Calculated properties

When SrTe [P63/mmc, no. 194] (ε_[11-20] = -1.2%, uniaxial) is calculated with PET-MAD-S 1.6 (machine-learned potential), the atomic volume is 37.7 Å^3/atom.
When Cs4Na2PAs [P-6m2] is calculated with r2SCANh, the computed VBM–CBM gap is 1.09 eV.
We ran r2SCAN+D3(BJ) on ZrMo2C2 [Immm, no. 71] and found that its formation energy is -0.44 eV per atom.
When BaSr2Sc4O9 [R-3m, no. 166] is calculated with TM, the hole effective mass mh* harmonically averaged over directions is 1.297 m_e.
When LaCo2SiAs [I4mm, no. 107] is calculated with r2SCAN, the crystal density is 7.201 g/cm^3, the average nearest-neighbor distance is 2.477 Å, the a-axis length is 4.082 Å, the lattice parameter c is 9.959 Å and the mean distance d_avg of the 4 nearest atoms from the As site is 2.354 Å.
When W3Ge5As [C2, no. 5] is calculated with LDA, the DOS within ~0.2 eV of EF is 0.327 states/eV per atom.
When KRb3Pd2H4 [Amm2] (-2.4% uniaxial strain along [010], other dimensions held) is calculated with PBEsol, the wavenumber of the lowest-lying optical phonon at the Brillouin zone centre (negative if imaginary) is 35.48 cm-1.
When Ta2VCo2Cu [C2/m] is calculated with r2SCAN, the computed VBM–CBM gap is 0.00 eV.
We ran MACE-MPA-0 (machine-learned potential) on Sn3SiGe4 [Amm2] (-0.5% biaxial strain in the (100) plane) and found that its atomic volume is 27.1 Å^3/atom.
We ran PBEsol on ScNbP2 [R3m, no. 160] and found that its DOS within ~0.2 eV of EF is 0.099 states/eV per atom, its Hill shear modulus is 88.34 GPa, its VRH Young's modulus is 220.0 GPa, its elastic stiffness c11 is 235.0 GPa, its elastic stiffness c12 is 81.78 GPa and its elastic stiffness c13 is 103.1 GPa.
When BeZn4Se3Te2 [Imm2] is calculated with DD-r2SCANH, the computed Eg^dir is 2.583 eV.
When Mg3Mn3Se4Te2 [P3m1, no. 156] is calculated with HSE06 (remark: not the ground state), the computed VBM–CBM gap is 1.44 eV.